DFT results

bulk crystalline PdCl2 (Pnnm), etch reaction PdCl2(s) + CH3CN(g) → PdCl2(CH3CN)(g) by HSE06-D3(BJ)//r2SCAN+rVV10 (remark: only r2SCAN+rVV10 has a lab check's verdict) => overall reaction energy per atom removed 1.70 eV
amorphous In-Zn oxide (In:Zn = 1:3), Zn atom (bonded to 4 O; 3.75 Å from the defect) at an O vacancy (charge +2; the missing O was bonded to 4 Zn; nearest metals Zn at 1.5 Å, Zn at 1.9 Å, Zn at 2.8 Å, Zn at 2.9 Å and Zn at 3.0 Å) by HSE06 on r2SCAN geometries (remark: such values missed their lab check; a learned potential made the glass; includes a lasting rearrangement of the glass) => quadrupole coupling C_Q of ⁶⁷Zn -14.4 MHz
a-SiOₓ with x = 1.5 and one extra Ag atom, mean over the most stable site of each cell by r2SCAN meta-GGA (remark: not checked against measurements; the glass is a bond-switching model; charge or spin leaves the guest in some cells) => transition level above valence band (+1/0) 1.42 eV, transition level above valence band (0/-1) 2.17 eV
hydroxylated α-Al2O3(0001), with 15.3 bridging OH per nm², band of the O-H stretch of OH bonded to two Al (the higher in wavenumber of 2 such; 3 modes per cell) at the reacting site before the step Ru(chd)(CO)3 → Ru(chd)(CO)2* + CO (chd = 1,3-cyclohexadiene), 1.4 nm² cell by r2SCAN+rVV10 (remark: such values missed their lab check in r2SCAN+rVV10) => harmonic wavenumber (intensity-weighted mean) 3865 cm-1, anharmonic wavenumber (Morse estimate) 3678 cm-1, harmonic wavenumber with D in place of H 2813 cm-1
gas-phase proton-transfer reaction Ta(CH3O)2(CH3)Cl2 + CH3OH → Ta(CH3O)3Cl2 + CH4 by PBE0-D3(BJ)//ωB97X-D3(BJ) (remark: the same calculation in ωB97M-V missed its lab check on activation energies) => activation enthalpy at 298 K (from separated reactants, singlet path) 0.8 kJ/mol
gas-phase abstraction reaction of Cl atoms with Nb(CH3O)5 to give Nb(CH3O)4(HCHO) and HCl by ωB97X-D3(BJ) => reaction entropy at 298 K and 1 bar 31.2 J/(mol K), zero-point contribution to the reaction enthalpy -20.9 kJ/mol
IrO2 (P42/mnm), solute Sb atoms, rich limits from the elemental reference phases or the onset of spontaneous vacancy formation, neglecting secondary compound phases by RPBE on r2SCAN geometries (remark: the same calculation in r2SCAN missed its lab check; this route is in doubt) => equilibrium activation energy of diffusion by Ir vacancies, from its most stable site (Ir-rich) 6.17 eV, equilibrium activation energy of diffusion by Ir vacancies, from its most stable site (O-rich) 4.34 eV
aqueous oxidation of the Si-Si bond of Si(OH)3-SiH2PH2 (a cluster model of phosphorus-doped silicon) by peracetic acid, extra explicit H2O: 3, etchant: 1 mol/L, reaction type: multistep oxidation by ωB97M-V/SMD//B3LYP-D4 (remark: this method missed its lab check) => Gibbs energy of the reactant complex relative to the separated reactants (25 °C) 15.6 kJ/mol, Gibbs energy of the first transition state relative to the separated reactants (Si-O forms and H transfer, 25 °C) 75.4 kJ/mol, Gibbs energy of the first intermediate relative to the separated reactants (adduct, 25 °C) 62.6 kJ/mol, Gibbs energy of the second intermediate relative to the separated reactants (adduct, 25 °C) 45.8 kJ/mol, Gibbs energy of the third transition state relative to the separated reactants (Si-O forms, Si-Si breaks, O-O breaks and H transfer, 25 °C) 72.7 kJ/mol, Gibbs energy of the product complex relative to the separated reactants (25 °C) -537.8 kJ/mol
interstitial oxygen near the interface of an Al2O3 layer on As-terminated In0.5Ga0.5As(001), 0.2 Å into the In0.5Ga0.5As from interface 1, the upper As-terminated (001) face of In0.5Ga0.5As against Al2O3, bonded to 1 Al + 1 As at charge +2, bonded to 1 Al + 1 As at charge 0 by HSE06 hybrid DFT (remark: one site in one model; one charge is only metastable; includes a wider rearrangement of the stack; this method missed its lab check; includes rebonding) => vertical level above valence band of In0.5Ga0.5As (charge +1 to 0) 0.61 eV, relaxation energy after the vertical transition (charge +1 to 0) 0.83 eV, mass-weighted displacement ΔQ between the charge states (+1/0) 8.4 amu^½ Å
ZnO, N_i, charge 0, spin 1/2, about Cs symmetry, nucleus: O with 4 Zn at 1.95 to 1.98 Å, 2.99 Å from the atom with the most spin, mean of 2 alike by PBEsol on HSE06 geometries => isotropic ¹⁷O hyperfine coupling a -6.70 MHz, axial ¹⁷O hyperfine coupling b (A∥ = a + 2b) -1.67 MHz, quadrupole coupling eQVzz/h of ¹⁷O 1.13 MHz, net spin on the atom (in its Voronoi cell) 0.010 electrons
RhCl3 adsorbed on Cl-precovered Rh(111) with 6.0 Cl atoms per nm², in-plane cell area 1.01 nm² by optB88-vdW//rev-vdW-DF2 (remark: the same calculation in rev-vdW-DF2 missed its lab check on clean surfaces; an adsorbed state may be short-lived; it may split as it lands) => change in adsorption energy from the clean surface (positive if weaker) 1.96 eV
bare W(110), ordered monolayer of the carboxylic acid C8H8O2 (R-COOH → RCOO* + ½ H2, R = benzyl), 4.04 molecules per nm², 2 per cell by r2SCAN+rVV10 on rev-vdW-DF2 geometries (remark: not checked against measurements) => reaction energy per molecule (from the uncoated surface and the gas, negative if favourable) -2.76 eV, work function of the uncoated surface 5.01 eV
TiCp2 adsorbed on Si/Ti-terminated C54-TiSi2(131) (axes a < b < c) by rev-vdW-DF2 (remark: an adsorbate's ring lies on the surface, and has nearly left its metal) => shortest bond from adsorbate Ti to surface Si 2.53 Å, shortest bond from adsorbate Ti to surface Ti 2.92 Å, shortest bond from adsorbate C to surface Ti 2.40 Å, shortest bond from adsorbate H to surface Ti 2.09 Å, longest C-C bond length within the adsorbate 1.44 Å, longest Ti-C bond length within the adsorbate 2.48 Å
clean AlN(10-10), reaction MeOH → OMe* + H* (dissociative adsorption), A = 0.93 nm² per surface cell by r2SCAN+rVV10 => H-N distance at the transition state (a bond that the reaction forms) 1.64 Å, O-Al distance at the transition state (a bond that the reaction forms) 1.87 Å, H-O distance at the transition state (a bond that the reaction breaks) 1.08 Å, lower bound on the transition state's imaginary frequency 349 cm-1
monoclinic HfO2 (P21/c), Ti on Hf's site next to Zr on Hf's site, charge +1, spin 1/2, about C1 symmetry, nucleus: Ti with 7 O at 1.88 to 2.24 Å, part of the defect, 2.06 Å from the atom with the most spin by PBEsol on HSE06 geometries (remark: transition-metal guests' couplings missed their lab check; the orbital term is left out, and may be large) => axial ⁴⁷Ti hyperfine coupling b (A∥ = a + 2b) -0.15 MHz
SiC (F-43m), substitutional Sn on the Si site at the Si-core 90° Shockley partial, Burgers vector 1/6⟨112⟩, line along ⟨110⟩, glide plane (111), core structure: glide set, with the double-period reconstruction, one defect per 12.3 Å of line by HSE06 on r2SCAN geometries (remark: the same calculation in r2SCAN missed its lab check in Si) => binding energy to the dislocation (positive if they attract, Fermi level 0.64 eV above the valence band) 0.92 eV, binding energy to the dislocation (positive if they attract, Fermi level 2.23 eV above the valence band) 0.92 eV
a single Hf adatom at a B step (with a triangular microfacet) of Ti(0001) by transition-state theory on PBEsol (remark: the same calculation in r2SCAN+rVV10 missed its lab check on barriers; the adatom is metastable, as it's lower once it enters or rearranges the surface; the prefactor is assumed, and may be tenfold off) => rate per path of descending the step by exchange (25 °C) 1.6e+07 s⁻¹, rate per path of descending the step by exchange (100 °C) 1.6e+08 s⁻¹, rate per path of descending the step by exchange (250 °C) 2.2e+09 s⁻¹, rate per path of descending the step by exchange (400 °C) 9.7e+09 s⁻¹
InAlP2 (P-4m2), Fe on Al's site by HSE06 hybrid DFT (remark: less sure for a partly filled d or f shell; this method missed its lab check) => transition level above valence band (0/-1) 0.74 eV, transition level below conduction band (0/-1) 1.53 eV
NH2/NH-terminated a-Si3N4 (4.3 NH2 nm⁻², 4.3 NH nm⁻²), etch step (*N)2(*NH)Si(NH2) + HF(g) + HF(g) → (*N)2SiF(NH2)···*NH2 + HF(g) (HF adding across the Si-N back bond (to *NH), with a second HF as the proton's relay), at the Si (initially N 1.71/1.71/1.81/1.85 Å), 1.16 nm² cell area by RPBE//r2SCAN+rVV10 (remark: r2SCAN+rVV10 missed its lab check on barriers; a higher saddle may lie on the way; its edge-sharing tetrahedra may be unusually reactive; one patch of a glass that a learned potential made; one site of one small amorphous model; other bonds change too; the saddle covers only a later part of the step; the surface is metastable, as it has a lower form) => transition-state energy (relative to the separated reactants) 0.02 eV
α-AlF3(01-12) at its fivefold-coordinated site, ligand transfer F* + Zn(C2H5)2 → C2H5* + ZnF(C2H5), which hands C2H5 to a top Al atom (originally bonded to 5 F), surface area of 1.92 nm² per cell by transition-state theory on r2SCAN+rVV10 (remark: this method missed its lab check on barriers; a lower path may exist; the products lie above the transition state) => log10 of the rate constant of crossing the barrier in s⁻¹ (from the adsorbed state, 150 °C) 4.4, log10 of the rate constant of crossing the barrier in s⁻¹ (from the adsorbed state, 250 °C) 5.9, log10 of the rate constant of crossing the barrier in s⁻¹ (from the adsorbed state, 350 °C) 6.9
Sr-doped antipolar orthorhombic Pbca Hf0.5Zr0.5O2 with 3.12% Sr on the cation sites and 1.56% charge-compensating O vacancies on the O sites, in-plane lattice fixed to the polar phase's (001) plane at -3% biaxial strain, most stable orientation of this phase, one Zr16Hf15SrO63 special quasirandom structure by DFT-LDA (remark: not checked against measurements) => shortest edge of the pseudocubic cell 4.853 Å, middle edge of the pseudocubic cell 5.051 Å, longest edge of the pseudocubic cell 5.255 Å
V_O–F complex near the a-Al2O3/a-SiO2 interface, 2.6 angstroms inside the Al2O3 (amorphous) from interface 1 by TASK (remark: one site in one model; a metastable level in HSE06; the same calculation in HSE06 missed its lab check) => transition level above valence band of amorphous Al2O3 (+1/0) 4.74 eV
monoclinic ZrO2, F_O-F_O pair, charge +1, spin 1/2, on the O site with 3 Zr at a mean 2.09 Å and the O site with 3 Zr at a mean 2.09 Å, about C1 symmetry, nucleus: O with 4 Zr at 2.16 to 2.26 Å, 3.91 Å from the atom with the most spin by r2SCAN on HSE06 geometries => quadrupole coupling eQVzz/h of ¹⁷O -0.50 MHz, net spin on the atom (in its Voronoi cell) 0.028 electrons
C (Fd-3m), S substituting for C at the 30° Shockley partial, Burgers vector 1/6⟨112⟩, line along ⟨110⟩, glide plane (111), core structure: glide set, with its core atoms paired along the line, one defect per 10.1 Å of line by HSE06 on r2SCAN geometries (remark: not checked against measurements) => transition level above the bulk valence band (+1/0, in the bulk) 3.65 eV, transition level above the bulk valence band (0/-1, in the bulk) 5.23 eV